Crystal, Space group, Case, Theory, Lowest zone-centre optic mode frequency (negative when imaginary) [cm-1]
hexagonal SrO, P6_3/mmc, in the BaO lattice, rigid-ion Morse (force field), 88.96